Simulation summary

derived from VASP (r2SCAN) and from the RPA on formation and cohesion (on r2SCAN's orbitals) gives fcc Hg an abs(ΔEf(RPA) − ΔEf(DFT)) of 0.016 eV per atom.
derived from our DFT code (r2SCAN) and from the RPA on formation and cohesion (on r2SCAN's orbitals) predicts that ScTi3N4 [No. 65] has an abs(ΔEf(RPA) − ΔEf(DFT)) of 0.153 eV per atom.
derived from our DFT code (r2SCAN) and from the RPA on formation and cohesion (on r2SCAN's orbitals) predicts that SrCaGe [No. 62] has an abs(ΔEf(RPA) − ΔEf(DFT)) of 0.058 eV per atom.
derived from VASP (r2SCAN) and from the RPA on formation and cohesion (on r2SCAN's orbitals) predicts that Ag5Zn4Al [No. 123] has an abs(ΔEf(RPA) − ΔEf(DFT)) of 0.035 eV per atom.
derived from VASP (r2SCAN) and from the RPA on formation and cohesion (on r2SCAN's orbitals) gives Y3PSe2 [No. 71] an abs(ΔEf(RPA) − ΔEf(DFT)) of 0.032 eV per atom.
derived from VASP (r2SCAN) and from the RPA on formation and cohesion (on r2SCAN's orbitals) predicts that TaAu2 [No. 191] has an abs(ΔEf(RPA) − ΔEf(DFT)) of 0.006 eV per atom.
derived from our DFT code (r2SCAN) and from the RPA on formation and cohesion (on r2SCAN's orbitals) gives Y3AlN2 [P63/mmc] an abs(ΔEf(RPA) − ΔEf(DFT)) of 0.008 eV per atom.
derived from our DFT code (r2SCAN) and from the RPA on formation and cohesion (on r2SCAN's orbitals) gives MoCrAl2B2 [No. 38] an abs(ΔEf(RPA) − ΔEf(DFT)) of 0.01 eV per atom.
derived from our DFT code (r2SCAN) and from the RPA on formation and cohesion (on r2SCAN's orbitals) predicts that Ge2Te3 [No. 162] has an abs(ΔEf(RPA) − ΔEf(DFT)) of 0.04 eV per atom.
derived from VASP (r2SCAN) and from the RPA on formation and cohesion (on r2SCAN's orbitals) gives corundum-type Rh2O3 an abs(ΔEf(RPA) − ΔEf(DFT)) of 0.088 eV per atom.
derived from our DFT code (r2SCAN) and from the RPA on formation and cohesion (on r2SCAN's orbitals) gives rock-salt BaO [No. 225] an abs(ΔEf(RPA) − ΔEf(DFT)) of 0.05 eV per atom.